r²SCAN predicts that Al2Ti3V (space group P-3m1) (remark: metallic, and in good metals electrons carry most of the heat) has a K/G of 1.56, a longitudinal sound velocity of 7.03 km s⁻¹, a sound velocity vT (shear mode) of 4.13 km s⁻¹, an average elastic wave velocity vm of 4.58 km s⁻¹, a Debye characteristic temperature of 541 K and a lower limit of lattice thermal conductivity of 1.3 W/m-K.